Simulation summary

[DFT (PBEsol)] (101) surface of α-cristobalite SiO2 with 4.9 Q³ silanols/nm², band of the antisymmetric deformation of CH3 bonded to N (8 modes per cell) at the reacting site after the step Hf-O-H* + SiH(NMe2)3 → Hf-O-SiH(NMe2)2* + HNMe2 (earlier: HfCl4 binds at O-H and loses Cl as HCl, then H2O replaces the grafted group's Cl with OH, releasing HCl (three times)), A_cell = 1.6 nm² (remark: such values missed their lab check in r2SCAN+rVV10; the product may have lower forms): harmonic wavenumber (intensity-weighted mean) = 1424 cm-1